DD-PBE0 on HSE06 geometries predicts that the germanium-vacancy pair (Ge_Al–V_N) in wurtzite AlN in P63mc, #186 (charge -3, spin 1/2, about Cs symmetry, nucleus: Al with 3 N at 1.91 to 1.92 Å and 1 Ge at 2.37 Å, 2.37 Å from the atom with the most spin) (remark: the isotropic part lacks core polarization) has an isotropic ²⁷Al HFCC of -21.8 MHz and a ²⁷Al dipolar hyperfine coupling b (A_∥ = a_iso + 2b) of 1.33 MHz. DD-PBE0 on HSE06 geometries predicts that Ga on Al's site next to Hf on Al's site in θ-Al2O3 in C2/m (charge 0, spin 1/2, on the Al site with 4 O at a mean 1.77 Å and the Al site with 6 O at a mean 1.93 Å, about C1 symmetry, nucleus: Al with 6 O at 1.79 to 2.01 Å, 3.06 Å from the atom with the most spin) (remark: this charge is never the stable one; the isotropic part lacks core polarization) has an isotropic ²⁷Al HFCC of 60.1 MHz and a ²⁷Al dipolar hyperfine coupling b (A_∥ = a_iso + 2b) of 2.32 MHz.